Computed values

With DFT (LDA), we obtain for Mg19Sn2In3 (space group P1) (middle pair) an average DOS within approximately ±0.4 eV of the Fermi level of 0.440 states/eV per atom.